Computed values

polar orthorhombic Hf0.5Zr0.5O2 (space group 29) with cation-site La at 6.25% and compensating O vacancies on 1.56% of the O sublattice, stress-free, one quasi-random Hf15Zr15La2O63 cell, lowest unconstrained path found for polarization reversal in 32 formula units / HSE06 on r2SCAN+rVV10 geometries (remark: not checked against measurements) / polarisation switching barrier 52.8 meV per formula unit
diamond cubic Si, interstitial Nb, net spin 3 μB at charge +2 and 2 μB at charge +1 / r2SCAN meta-GGA (remark: this method missed its lab check) / (+/2+) charge transition level above the VBM 0.00 eV / (+/2+) charge transition level below the CBM 0.77 eV; vs observed: Si (Fd-3m): defect level above the valence band 0.18 eV (single crystal, for Nb, double donor, interstitial, DLTS)